First-principles data

Compound & Symmetry & Case & Theory & Remark & Binding energy of the complex (positive if association is favoured) [eV] \\
\hline
ruthenium (Ru) & P6_3/mmc & N-O interstitial pair, supercell: 96 sites, separation: 4.14 Å, shared host neighbors: none, Ru neighbors: 6 for N, 4 for O & RPBE on rescaled r²SCAN geometries & not checked against measurements & 0.020 \\